A Ga atom (with a share of the trapped electrons; neighbours O at 1.87, 1.88 and 1.92 Å; nearest metal Ga at 2.40 Å; 4.55 Å from the defect) at an O vacancy holding one H (charge -1; as H on metal; the missing O was bonded to 1 In and 2 Ga; nearest metals Ga at 1.6 Å, In at 2.1 Å, Ga at 2.5 Å, Zn at 3.4 Å and In at 3.5 Å) in low-density amorphous InGaZnO₄ (5.53 g/cm³) was studied in r²SCAN (remark: a learned potential made the glass; metals trap two of the electrons, and in HSE06 such forms are almost never as stable as charge +1; includes a lasting rearrangement of the glass), where its gain of s electrons in the atom's sphere (relative to the same atom without the defect) equals 0.12.